Calculated properties

Crystal & Symmetry & Case & Method & Remark & Result \\
\hline
Ba2SnZrO6 & P4/mmm & - & SevenNet-l3i5 (machine-learned potential) & without LO-TO splitting & top optical phonon 672 cm-1 \\
TiSiC2 & P3m1 & +2.4% biaxial strain in the (0001) plane & GLLB-SC & doubtful & mean electron mass 0.37 m_e \\